First-principles data

[r2SCAN molecular dynamics] (0001) face of β-Si3N4 with 6.0 × 10¹⁴ NH2/cm² and 6.0 × 10¹⁴ NH/cm², one impact of a neutral 25 eV Ar atom, incident along the normal, on a line that passes 1.55 Å from H 0.1 Å above the top and 0.40 Å from H 0.8 Å below the top, slab at 0 K, at the moment of the greatest force on the projectile (remark: one trajectory, not a mean): projectile force F_proj = 20.0 eV/Å, internuclear distance between the projectile and the closest N atom = 1.75 Å, depth of the incident particle beneath the highest host atom (negative when above) = 0.10 Å, projectile kinetic energy E_k = 9.77 eV